DFT results

monoclinic B₄C (space group Cm, no. 8) | r²SCAN | ε_elec from r2SCAN 6.78
tetragonal SnF₄(001)/cubic SnF₃(100) | r2SCAN+rVV10 with HSE06 band edges | band offset VBM(SnF₄) − VBM(SnF₃) -4.07 eV | band offset CBM(SnF₄) − CBM(SnF₃) -2.50 eV
cubic LiI(110)/post-perovskite CaPtO₃(110) | r2SCAN+rVV10 with HSE06 band edges | band offset VBM(LiI) − VBM(CaPtO₃) -0.368 eV | band offset CBM(LiI) − CBM(CaPtO₃) 1.49 eV
P-4m2 InGaAs2(001) [zincblende (100)] on Pbam PbZrO3(001) | r2SCAN+rVV10 | separation work 1.21 J m-2 | shortest film–substrate distance 1.88 Å | interface dipole (ID) 1.01 eV
PtTe₂ monolayer in contact with Cu(100) | r2SCAN+rVV10 | Wad (unrelaxed) 1.34 J m-2 | sheet-to-surface distance 2.35 Å | WF of the contact 4.68 eV | vacuum level shift on adding the 2D layer -0.0505 eV
InAs/Al0.9375Ga0.0625As0.1875Sb0.8125 on AlSb(001) | HSE06+SOC | band offset CBM(Al₀.₉₃₇₅Ga₀.₀₆₂₅As₀.₁₈₇₅Sb₀.₈₁₂₅) − CBM(InAs) 1.27 eV | band offset VBM(InAs) − VBM(Al₀.₉₃₇₅Ga₀.₀₆₂₅As₀.₁₈₇₅Sb₀.₈₁₂₅) -0.102 eV | calculated band gap Eg of InAs 0.175 eV | calculated band gap Eg of Al₀.₉₃₇₅Ga₀.₀₆₂₅As₀.₁₈₇₅Sb₀.₈₁₂₅ 1.34 eV
cubic ZnS(110)/cubic SiGe(110) | r2SCAN+rVV10 with HSE06 band edges | band offset VBM(ZnS) − VBM(SiGe) -2.05 eV | band offset CBM(ZnS) − CBM(SiGe) 0.343 eV
film of cubic LiCl(100) on rhombohedral KPrO₂(101̄4), lattice match 2 | r2SCAN+rVV10 | separation work 0.430 J m-2 | shortest film–substrate distance 1.81 Å | interface dipole (ID) 0.960 eV